Simulation summary

When the initially bare (101̄0) surface of GaN after replacing 4.1 N per nm² with 3 F each (surface area of 0.99 nm² per cell) is calculated with r2SCAN+rVV10 (remark: from a provisional projection), the ⟨ICOHP⟩ of F–Ga bonds, added F bound to 2 Ga is -4.37 eV and the average covalent bond order ICOBI between F and Ga for newly added F bonded to 2 Ga is 0.39.